Calculated properties

| formula | symmetry | case | functional | remark | result |
|---|---|---|---|---|---|
| Hg4S2SeTe | No. 25 | point defect I(Se), 1-in-4 replacement | vdW-DF-cx | doubtful: it includes the strain energy of another functional's geometry | substitution energy 0.08 eV |
| SrV2O5 | P21/m | neutral V vacancy, 32-atom cell | r2SCAN | - | largest shift of a host atom 1.225 Å |
| intermetallic Ir3Co4Pt | No. 99 | - | PET-OMat-S (machine-learned potential) | without LO-TO splitting | highest zone-center phonon frequency 249 cm-1 |
| Hf6PtAl2 | P-62m | Cd substituting for Al, 1 in 6 | r²SCAN-L | doubtful: it includes the strain energy of another functional's geometry | substitution energy 1.42 eV |